Relaxed structures from a DFT study of acac adsorbed on Al/Ru-terminated RuAl(110)

They can include metastable forms and reference structures, such as a clean host or a free molecule. Learned potentials proposed many of the starting structures, and made any amorphous part.

A slab (Al32C5H7O2Ru32), relaxed in rev-vdW-DF2 with the first 32 atoms held:
78
Lattice="10.3674 0 0 -3.4558 9.7744 0 0 0 22.5" pbc="T T F"
Ru 0.864 1.222 6
Al 3.456 1.222 6
Ru 6.048 1.222 6
Al 8.639 1.222 6
Al 0 3.665 6
Ru 2.592 3.665 6
Al 5.184 3.665 6
Ru 7.776 3.665 6
Ru -0.864 6.109 6
Al 1.728 6.109 6
Ru 4.32 6.109 6
Al 6.912 6.109 6
Al -1.728 8.553 6
Ru 0.864 8.553 6
Al 3.456 8.553 6
Ru 6.048 8.553 6
Al 0 0 8.116
Ru 2.592 0 8.116
Al 5.184 0 8.116
Ru 7.776 0 8.116
Ru -0.864 2.444 8.116
Al 1.728 2.444 8.116
Ru 4.32 2.444 8.116
Al 6.912 2.444 8.116
Al -1.728 4.887 8.116
Ru 0.864 4.887 8.116
Al 3.456 4.887 8.116
Ru 6.048 4.887 8.116
Ru -2.592 7.331 8.116
Al 0 7.331 8.116
Ru 2.592 7.331 8.116
Al 5.184 7.331 8.116
Ru 0.853 1.204 10.188
Al 3.47 1.234 10.218
Ru 6.043 1.232 10.203
Al 8.627 1.222 10.206
Al -0.018 3.652 10.175
Ru 2.594 3.677 10.242
Al 5.178 3.661 10.216
Ru 7.762 3.67 10.21
Ru -0.842 6.11 10.236
Ru 4.323 6.119 10.221
Al 6.921 6.12 10.199
Al -1.735 8.541 10.198
Al 3.455 8.557 10.179
Ru 6.044 8.561 10.206
Al 1.73 6.104 10.279
Ru 0.854 8.538 10.277
Ru 2.516 0.015 12.265
Al 10.309 0.006 12.343
Al 5.14 0.073 12.313
Al 1.701 2.423 12.269
Al 6.922 2.407 12.336
Ru 9.486 2.437 12.279
Ru 4.344 2.48 12.341
Al -1.708 4.896 12.333
Ru 6.128 4.872 12.273
Al 3.527 4.952 12.325
Ru -2.588 7.344 12.301
Al 5.211 7.328 12.317
Ru 4.275 9.749 12.283
Ru 0.821 4.801 12.396
Ru 2.633 7.303 12.396
Al -0.026 7.339 12.464
O 3.371 4.062 13.938
O 1.175 7.708 13.954
C 2.021 4.091 14.293
C 2.025 6.678 14.334
C 1.349 5.355 14.394
H 1.953 1.985 14.865
H 0.449 5.341 15.028
C 1.636 2.974 15.236
H 3.42 8.023 15.303
H 0.551 2.956 15.409
C 2.959 7.039 15.467
H 3.747 6.28 15.562
H 2.157 3.142 16.196
H 2.387 7.068 16.413

A slab (Al32C5H7O2Ru32), relaxed in rev-vdW-DF2 with the first 32 atoms held:
78
Lattice="10.3674 0 0 -3.4558 9.7744 0 0 0 22.5" pbc="T T F"
Ru 0.864 1.222 6
Al 3.456 1.222 6
Ru 6.048 1.222 6
Al 8.639 1.222 6
Al 0 3.665 6
Ru 2.592 3.665 6
Al 5.184 3.665 6
Ru 7.776 3.665 6
Ru -0.864 6.109 6
Al 1.728 6.109 6
Ru 4.32 6.109 6
Al 6.912 6.109 6
Al -1.728 8.553 6
Ru 0.864 8.553 6
Al 3.456 8.553 6
Ru 6.048 8.553 6
Al 0 0 8.116
Ru 2.592 0 8.116
Al 5.184 0 8.116
Ru 7.776 0 8.116
Ru -0.864 2.444 8.116
Al 1.728 2.444 8.116
Ru 4.32 2.444 8.116
Al 6.912 2.444 8.116
Al -1.728 4.887 8.116
Ru 0.864 4.887 8.116
Al 3.456 4.887 8.116
Ru 6.048 4.887 8.116
Ru -2.592 7.331 8.116
Al 0 7.331 8.116
Ru 2.592 7.331 8.116
Al 5.184 7.331 8.116
Ru 6.039 1.219 10.223
Al 8.632 1.227 10.21
Al -0.018 3.644 10.22
Al 5.199 3.669 10.181
Ru 7.777 3.663 10.199
Ru -0.847 6.098 10.22
Al 1.756 6.127 10.178
Ru 4.336 6.114 10.208
Al 6.925 6.109 10.202
Al -1.732 8.546 10.217
Al 3.448 8.55 10.215
Ru 6.035 8.54 10.19
Ru 0.843 8.554 10.209
Ru 0.867 1.234 10.254
Al 3.442 1.2 10.269
Ru 2.602 3.67 10.258
Ru 0.769 5.038 12.227
Ru 4.401 2.374 12.337
Ru 9.463 2.417 12.344
Al 6.93 2.455 12.294
Ru 6.009 4.899 12.267
Al 8.578 4.855 12.334
Ru 2.579 7.297 12.307
Ru 7.753 7.297 12.297
Al -0.047 7.438 12.345
Al 1.768 9.721 12.297
Al 6.927 9.713 12.267
Ru 4.342 9.763 12.298
Al 1.668 2.623 12.37
Al 3.449 4.902 12.369
Al 5.166 7.337 12.357
Ru 2.578 0.026 12.478
O 2.974 3.275 13.72
O 0.712 2.001 13.859
C 1.397 0.831 14.248
C 3.618 2.2 14.324
C 2.832 0.954 14.42
H 6.514 9.562 14.913
H 3.281 0.215 15.094
H 5.155 3.436 15.191
C 0.625 0.008 15.258
C 4.542 2.563 15.454
H -2.323 8.83 15.46
H 5.208 1.722 15.691
H 0.541 0.588 16.195
H 3.948 2.801 16.356

A slab (Al32C5H7O2Ru32), relaxed in rev-vdW-DF2 with the first 32 atoms held:
78
Lattice="10.3674 0 0 -3.4558 9.7744 0 0 0 22.5" pbc="T T F"
Ru 0.864 1.222 6
Al 3.456 1.222 6
Ru 6.048 1.222 6
Al 8.639 1.222 6
Al 0 3.665 6
Ru 2.592 3.665 6
Al 5.184 3.665 6
Ru 7.776 3.665 6
Ru -0.864 6.109 6
Al 1.728 6.109 6
Ru 4.32 6.109 6
Al 6.912 6.109 6
Al -1.728 8.553 6
Ru 0.864 8.553 6
Al 3.456 8.553 6
Ru 6.048 8.553 6
Al 0 0 8.116
Ru 2.592 0 8.116
Al 5.184 0 8.116
Ru 7.776 0 8.116
Ru -0.864 2.444 8.116
Al 1.728 2.444 8.116
Ru 4.32 2.444 8.116
Al 6.912 2.444 8.116
Al -1.728 4.887 8.116
Ru 0.864 4.887 8.116
Al 3.456 4.887 8.116
Ru 6.048 4.887 8.116
Ru -2.592 7.331 8.116
Al 0 7.331 8.116
Ru 2.592 7.331 8.116
Al 5.184 7.331 8.116
Ru 0.842 1.219 10.217
Al 3.447 1.228 10.212
Ru 6.038 1.213 10.199
Al 8.626 1.205 10.195
Al -0.001 3.65 10.202
Ru 2.588 3.682 10.217
Al 5.181 3.654 10.193
Al 1.747 6.126 10.193
Ru 4.332 6.116 10.198
Al 6.928 6.1 10.188
Ru 6.051 8.543 10.217
Al -1.708 8.559 10.188
Ru 0.868 8.563 10.209
Al 3.457 8.553 10.216
Ru 7.785 3.672 10.282
Ru -0.834 6.081 10.308
Ru 7.669 7.421 12.25
Ru 7.744 0.031 12.294
Al 10.33 0.053 12.342
Ru -0.796 2.446 12.331
Al 1.802 2.422 12.266
Al 6.897 2.442 12.325
Ru 4.359 2.457 12.309
Al 3.458 4.901 12.304
Ru 5.986 4.927 12.266
Ru 2.556 7.355 12.289
Ru -0.884 9.77 12.307
Al 5.16 0.01 12.359
Ru 0.946 4.857 12.367
Al -0.054 7.394 12.376
Al 5.107 7.364 12.364
Al 8.56 4.998 12.5
O -0.422 6.007 13.797
O 8.565 3.667 13.877
C -0.647 3.084 14.348
C 0.569 3.92 14.42
C 0.656 5.349 14.386
H 1.892 7.087 14.715
H 1.39 3.432 14.958
H 8.658 1.419 15.205
C 1.561 6.171 15.248
C 9.5 2.08 15.452
H 2.45 5.594 15.533
H 0.031 1.466 15.604
H 1.031 6.488 16.163
H 9.274 2.608 16.397

A slab (Al32C5H7O2Ru32), relaxed in rev-vdW-DF2 with the first 32 atoms held:
78
Lattice="10.3674 0 0 -3.4558 9.7744 0 0 0 22.5" pbc="T T F"
Ru 0.864 1.222 6
Al 3.456 1.222 6
Ru 6.048 1.222 6
Al 8.639 1.222 6
Al 0 3.665 6
Ru 2.592 3.665 6
Al 5.184 3.665 6
Ru 7.776 3.665 6
Ru -0.864 6.109 6
Al 1.728 6.109 6
Ru 4.32 6.109 6
Al 6.912 6.109 6
Al -1.728 8.553 6
Ru 0.864 8.553 6
Al 3.456 8.553 6
Ru 6.048 8.553 6
Al 0 0 8.116
Ru 2.592 0 8.116
Al 5.184 0 8.116
Ru 7.776 0 8.116
Ru -0.864 2.444 8.116
Al 1.728 2.444 8.116
Ru 4.32 2.444 8.116
Al 6.912 2.444 8.116
Al -1.728 4.887 8.116
Ru 0.864 4.887 8.116
Al 3.456 4.887 8.116
Ru 6.048 4.887 8.116
Ru -2.592 7.331 8.116
Al 0 7.331 8.116
Ru 2.592 7.331 8.116
Al 5.184 7.331 8.116
Ru 0.853 1.213 10.199
Al 3.441 1.205 10.195
Ru 6.025 1.219 10.217
Al 8.63 1.228 10.212
Al -0.004 3.654 10.192
Al 5.183 3.651 10.201
Ru 7.771 3.682 10.217
Ru -0.854 6.116 10.199
Al 1.743 6.101 10.188
Al 6.929 6.126 10.195
Ru 0.866 8.543 10.217
Al -1.728 8.553 10.216
Al 3.475 8.559 10.188
Ru 6.051 8.563 10.209
Ru 2.6 3.672 10.281
Ru 4.348 6.082 10.307
Ru 2.484 7.422 12.25
Ru 2.558 0.031 12.294
Al 5.144 0.053 12.34
Al 1.711 2.443 12.325
Ru 4.385 2.446 12.327
Al 6.985 2.421 12.266
Ru -0.826 2.459 12.309
Al -1.73 4.903 12.306
Ru 0.799 4.927 12.266
Ru 7.738 7.356 12.289
Ru 4.298 9.769 12.308
Al 10.341 0.011 12.359
Ru 6.126 4.854 12.369
Al -0.077 7.365 12.364
Al 5.13 7.392 12.376
Al 3.373 4.999 12.498
O 4.753 6 13.795
O 3.368 3.66 13.872
C 4.521 3.075 14.346
C 5.737 3.91 14.421
C 5.826 5.339 14.39
H 7.059 7.075 14.738
H 6.557 3.422 14.961
H 3.458 1.406 15.194
C 6.723 6.157 15.263
C 4.297 2.069 15.447
H 5.196 1.457 15.603
H 7.61 5.578 15.554
H 6.185 6.468 16.176
H 4.065 2.595 16.392

A slab (Al32C5H7O2Ru32), relaxed in rev-vdW-DF2 with the first 32 atoms held:
78
Lattice="10.3674 0 0 -3.4558 9.7744 0 0 0 22.5" pbc="T T F"
Ru 0.864 1.222 6
Al 3.456 1.222 6
Ru 6.048 1.222 6
Al 8.639 1.222 6
Al 0 3.665 6
Ru 2.592 3.665 6
Al 5.184 3.665 6
Ru 7.776 3.665 6
Ru -0.864 6.109 6
Al 1.728 6.109 6
Ru 4.32 6.109 6
Al 6.912 6.109 6
Al -1.728 8.553 6
Ru 0.864 8.553 6
Al 3.456 8.553 6
Ru 6.048 8.553 6
Al 0 0 8.116
Ru 2.592 0 8.116
Al 5.184 0 8.116
Ru 7.776 0 8.116
Ru -0.864 2.444 8.116
Al 1.728 2.444 8.116
Ru 4.32 2.444 8.116
Al 6.912 2.444 8.116
Al -1.728 4.887 8.116
Ru 0.864 4.887 8.116
Al 3.456 4.887 8.116
Ru 6.048 4.887 8.116
Ru -2.592 7.331 8.116
Al 0 7.331 8.116
Ru 2.592 7.331 8.116
Al 5.184 7.331 8.116
Ru 0.858 1.242 10.189
Al 3.447 1.212 10.159
Ru 6.037 1.213 10.216
Al 8.607 1.22 10.214
Al -0.014 3.674 10.212
Ru 2.597 3.666 10.204
Al 5.181 3.657 10.216
Ru 7.763 3.66 10.198
Ru -0.848 6.124 10.243
Al 1.746 6.105 10.195
Ru 4.327 6.097 10.194
Al 6.933 6.133 10.211
Al 3.457 8.568 10.23
Ru 6.047 8.559 10.233
Al -1.729 8.55 10.301
Ru 0.845 8.545 10.255
Al 0.081 0.072 12.192
Ru 4.249 2.331 12.284
Al 1.653 2.462 12.314
Al 6.814 2.46 12.325
Ru 9.401 2.482 12.287
Al 3.534 4.808 12.349
Al -1.695 4.875 12.291
Ru 0.946 4.861 12.286
Ru 6.079 4.909 12.287
Ru 2.647 7.243 12.295
Al 0.092 7.269 12.338
Al 5.183 7.327 12.295
Al 1.828 9.701 12.324
Ru 7.814 0.037 12.363
Ru 2.645 0.098 12.509
Ru 7.719 7.36 12.499
O 6.098 9.697 13.793
O -0.924 7.337 13.894
C 7.088 8.67 14.135
C -0.767 8.672 14.352
C -1.978 9.414 14.362
H 1.413 0.518 15.02
H 1.263 8.399 15.052
H 5.632 7.426 15.162
C 6.62 7.874 15.341
C 0.309 8.828 15.393
H 3.923 0.114 15.631
H 7.332 7.07 15.576
H 6.544 8.551 16.212
H 0.005 8.296 16.312
